Simulation summary

crystal, symmetry, theory, bulk modulus K [GPa]
Ga2W5Hf, #115, PET-OMat-S (machine-learned potential), 211
InTaMg2, #123, PET-OMat-S (machine-learned potential), 76
SrBa2O3, #164, PBEsol, 82
ordered PbGe0.25Sn0.75, #38, MACE-MPA-0 (machine-learned potential), 30
ScRuGa5, P4/mmm, PET-OMat-S (machine-learned potential), 91
Ag2ScPd2, C2/m, PET-MAD-S 1.6 (machine-learned potential), 114
Sc2AlN3, Pmmm, r²SCAN, 224
AlScZr2, P4mm, MACE-MPA-0 (machine-learned potential), 86